Computed values

With PBEsol on HSE06 geometries, we obtain for the complex formed by Sc substituting for Hf and Si substituting for Hf in ordered Hf₀.₅Zr₀.₅O₂ (#7) (polar orthorhombic phase, Hf and Zr in alternate (001) planes, charge 0, spin 1/2, about C1 symmetry, nucleus: Zr with 7 O at 2.01 to 2.50 Å, 2.5 Å from the atom with the most spin) (remark: a lower, rearranged state exists) a quadrupolar coupling constant of ⁹¹Zr of -59.9 MHz and a N↑ − N↓ in the atom's Voronoi cell of -0.003 electrons.

Calculations on the complex formed by Nb substituting for Zr and a native O interstitial in monoclinic O₂Zr (#14) (charge -2, spin 1/2, about C1 symmetry, nucleus: Zr with 7 O at 2.05 to 2.38 Å, 3.42 Å from the atom with the most spin) with PBEsol on HSE06 geometries (remark: not checked against measurements) yield a quadrupolar coupling constant of ⁹¹Zr of -31.3 MHz.

Calculations on the complex formed by Sc substituting for Al and Zr substituting for Al in wurtzite AlN (#186) (charge 0, spin 1/2, about C1 symmetry, nucleus: Zr with 4 N at 2.04 to 2.12 Å, part of the defect and with the most spin) with r2SCAN on HSE06 geometries (remark: not checked against measurements) yield a quadrupolar coupling constant of ⁹¹Zr of 32.8 MHz.

With PBEsol on HSE06 geometries, we obtain for Y on Zr's site next to interstitial H in ZrSiO4 (I41/amd) (charge -1, spin 1/2, about C1 symmetry, nucleus: Zr with 8 O at 2.16 to 2.35 Å and 1 H at 2.55 Å, with the most spin) (remark: not checked against measurements; this charge is never the stable one) a quadrupolar coupling constant of ⁹¹Zr of -36.2 MHz.